Computed values

a Si dangling bond (backed by two Si and one O) near the interface of Al2O3 on Si(001), 0.6 Å into the Si from interface 2, the lower (001) face of Si against Al2O3, total charge 0, reaction: Si• + HF → Si-F + H / HSE (remark: one path at one site in one model; the released atom ends up bonded, not free; an end point may not be fully relaxed; not checked against measurements) / energy of the final state relative to the neutral dangling bond alone and HF in the gas: -0.76 eV